compound & symmetry & theory & remark & energy of mixing from GaAl2N3 and BAl2N3 in the Cm structure [meV/atom] \\
\hline
monoclinic GaBAl$_{4}$N$_{6}$ & No. 8 & MACE-MPA-0 (machine-learned potential) & doubtful: the cell and its end members may not have kept one structure & 58.70 \\